Computed values

According to r²SCAN, ZrTaSiGe3 (Pmm2) (m/n superlattice, m = 1, n = 1) has a mean nearest-neighbour (NN) distance of zirconium for a coordination number of 10 of 2.940 Å.